The (1 0 0) facet of tetragonal TiW4 (space group I4/m) (10.6 Å film) was studied in PBEsol, where its surface formation energy equals 3.69 J m-2.

Within HSE06, the (11-20) facet of rhombohedral Bi2SbTe (space group R-3m) (9.2 Å film) is found to have a calculated electronic band gap of 0.00 eV.

Within PBEsol+DMFT, iron at the aluminum position in MgAl2O4 spinel (space group Fd-3m) (1 in 16) is found to have a largest long-lived d-shell local moment in the paramagnetic state of 4.713 μ_B and a maximum equal-time d-shell moment of 4.739 μ_B.

Within SOGGA, the (010) surface of CdZnTe2 (space group Pmc21) (7.7 Å film) is found to have a surface formation energy of 0.26 J m-2.

Within PBEsol, the (10-10) facet of hexagonal TiTaAl (space group P63/mmc) (3.9 Å film) is found to have a surface formation energy of 2.51 J m-2.

Within HSE06, tellurium at the selenium position (4-fold site) in tetragonal Rh4InSe8 (space group I-4m2) (1 in 16) (remark: doubtful: it includes the strain energy of another functional's geometry) is found to have a substitution energy of 0.16 eV.

Within r²SCAN, orthorhombic In3AlSb4 (space group Fmm2) is found to have a volume of 33.7 Å^3/atom.

A film, in (100) orientation, of RhPdAs (about 8 Å thick (on the ordered crystal's own axes), with Co for the outermost Rh) was studied in PBEsol+DMFT, where its largest long-lived d-shell local moment in the paramagnetic state equals 0.584 μ_B, its maximum equal-time d-shell moment equals 1.516 μ_B and its ratio of the quasiparticle effective mass to the band mass equals 1.596.

orthorhombic HfNbZr2Ti4As4 (space group Amm2) was studied in PET-MAD-S 1.6 (machine-learned potential), where its Voigt–Reuss–Hill shear modulus equals 60.02 GPa, its Young's modulus (Voigt–Reuss–Hill average) equals 155.5 GPa, its highest Gamma-point phonon wavenumber of the calculated cell equals 345.7 cm⁻¹, its enthalpy of mixing ΔH_mix from the Cmcm end members HfZrTi2As2 and NbZrTi2As2 equals -1.681 meV/atom, its polycrystalline Poisson's ratio ν (Hill average) equals 0.295 and its longitudinal wave velocity of the polycrystalline aggregate equals 5.221 km s⁻¹.

Strontium at the lanthanum position in tetragonal CaLaCo4Ge4 (space group P4/mmm) (1 in 4) was studied in HSE06, where its substitution energy equals 1.03 eV.

Within HSE06, Te substituting for Cl (site 2 of 3) in Cs5Nb2S4Cl9 (space group Immm) (1 in 18) is found to have a cell length a of 7.426 Å, a lattice constant b of 10.68 Å, a c of 16.59 Å and a relative change in volume per atom of 1.775 %.

The (10-10) surface of HfZr2Co3 (space group P-3m1) (7.7 Å film) was studied in HISS (remark: doubtful: it includes the strain energy of another functional's geometry), where its surface formation energy equals 2.65 J m-2.